First-principles data

According to GFN1-xTB (tight binding), tetragonal Ti4CN [I-4m2] (ε_biax = +1% in the (001) plane, all other strains zero) has an energy relative to the unstrained cell of 3.882 meV/atom and a mean in-plane stress, positive in tension of 4.452 GPa.